SiGeBi2Se6 (#157) by optPBE-vdW → heat of formation -0.38 eV per atom
Ge3S5Te (#157) by rSCAN (remark: doubtful: it includes the strain energy of another functional's geometry) → heat of formation -0.17 eV per atom
Ca2GeSiN4 (#82) by DFT (PBEsol) → heat of formation -1.05 eV per atom
Na4Fr4TeSe3 (#107) by r2SCAN+D4 (remark: doubtful: it includes the strain energy of another functional's geometry) → heat of formation -1.25 eV per atom